DFT results

Formula & Symmetry & System & Functional & Remark & Surface energy [J/m2] \\
\hline
(001) Ti3MoC3 surface & Cmcm & d_slab = 4.3 Å & PBEsol & - & 1.98 \\
Ag3Al & P-6m2 & (11-20) surface, 4.3 Å film & HSE06 & doubtful: it includes the strain energy of another functional's geometry & 1.03 \\
(110) Pt2Ni3 surface & I4/mmm & d_slab = 7.6 Å & optB88-vdW & doubtful: it includes the strain energy of another functional's geometry & 2.37 \\
(10-10) Ni2AuCuSn4 surface & P-3m1 & d_slab = 3.5 Å & HSE06 & doubtful: it includes the strain energy of another functional's geometry & 0.90 \\
(0001) Ag7Cu2 surface & R-3 & d_slab = 13.6 Å & vdW-DF2 & doubtful: it includes the strain energy of another functional's geometry & 0.57 \\
RuRh2Co & P4/mmm & (110) surface, 7.5 Å film & WC & doubtful: it includes the strain energy of another functional's geometry & 2.88 \\
(001) TaPd3 surface & Pmmn & d_slab = 14.5 Å & PET-OMat-S (machine-learned potential) & - & 1.64 \\
(010) Sr2CaGa2Ge2 surface & Immm & d_slab = 6.9 Å & PBEsol & - & 0.94 \\
(11-20) Pt2NiAgAl6 surface & P3m1 & d_slab = 4.2 Å & SOGGA & doubtful: it includes the strain energy of another functional's geometry & 1.61 \\
(100) MgHg2Se3 surface & Imm2 & d_slab = 10.8 Å & WC & doubtful: it includes the strain energy of another functional's geometry & 0.28 \\
ScHfIrCu & F-43m & (110) surface, 9.1 Å film & r2SCAN+D3(BJ) & - & 1.95 \\
(11-20) LaIrZn surface & P-6m2 & d_slab = 6.5 Å & r2SCAN & - & 1.23 \\